DFT results

Crystal & Theory & Remark & Migration energy of the Zn–vacancy pair on Ru sites along [12̄10] [eV] & Migration energy of the Zn–vacancy pair on Ru sites along [303̄2̄] [eV] \\
\hline
Zn diffusion along the [12̄10] symmetric tilt boundary with a (101̄3) boundary plane in hcp Ru & DFT-r2SCAN & this method missed its lab check & 1.28 & 3.06 \\